Computed values

r²SCAN predicts that Na2MgSiO4 (space group Pc) has a phononic thermal conductivity κ_ph parallel to the crystallographic a axis at 300 K from the BTE at the r2SCAN level of 5.76 W/m·K, a component of the lattice thermal conductivity tensor along b at 300 K (DFT-r2SCAN, BTE) of 5.01 W/m·K, a c-axis lattice thermal conductivity at 300 K from the Boltzmann transport equation with r2SCAN of 6.70 W/m·K, a MFP below which phonons contribute 50% of κ_lat at 300 K (r²SCAN, BTE) of 48.7 nm, an average LTC at 300 K excluding isotope scattering, from r2SCAN Boltzmann transport calculations of 6.07 W/m·K and a four-phonon contribution to the total scattering rate of heat-carrying phonons at 300 K (BTE, r2SCAN) of 9.3 %.